[DFT (r2SCAN)] a-InGaZnO₄, O atom (bonded to 2 In and 1 Ga; to 1 In and 2 Ga without the defect; 1.87 Å from the defect) at an O vacancy (charge +2; the missing O was bonded to 3 In and 1 Ga; nearest metals In at 2.2 Å, Ga at 2.2 Å, In at 2.4 Å, In at 2.9 Å and Zn at 3.5 Å) (remark: not checked against measurements; a learned potential made the glass; without the cell's charged background, about 0.2 eV higher per unit of positive charge; with the core hole its sign may differ): initial-state O 1s core-level binding energy shift relative to the O average in the defect-free film = -0.04 eV, initial-state contribution to the O 1s binding energy shift, referenced to the same atom with no defect present = -0.06 eV